DFT results

We ran PBEsol on As1 P2 Sb1 Si2 Zn2 (P1) (remark: doubtful) and found that its mean electronic relative permittivity is 13.22 and its long-wavelength refractive index (mean over directions) is 3.636.
When Co1 Cu2 O4 Sr1 (P4/mmm) is calculated with r2SCAN, the density of states within about 0.2 eV of the Fermi level is 0.284 states/eV per atom, the spin polarisation near the Fermi level is 53.22 % and the largest spin moment on one atom is 2.087 μB.